Simulation summary

| Compound | System | Functional | Highest filled level relative to the vacuum (on the atom's side) [eV] | Lowest empty level relative to the vacuum (on the atom's side) [eV] |
|---|---|---|---|---|
| Ti adatom on a free-standing 1H-MoS₂ monolayer containing a single top-layer S vacancy | deposited from above, final relaxed position, 80 atoms in the periodic sheet | HSE06+rVV10 on r²SCAN+rVV10 geometries | -5.77 | -4.02 |